First-principles data

[SevenNet-0+D3(BJ) (machine-learned potential)] tetragonal K4H3F in I4/mmm: G_VRH = 12.60 GPa, Young's modulus (Voigt–Reuss–Hill average) = 32.55 GPa, c11 = 48.93 GPa, c12 = 14.71 GPa, c13 = 14.64 GPa, c33 = 48.59 GPa
[MS-PBEl] hexagonal La-Y-In compound LaY2In6 (10-10) surface in P6/mmm, 14.7 Å film (remark: doubtful: it includes the strain energy of another functional's geometry): E_surf = 0.71 J/m^2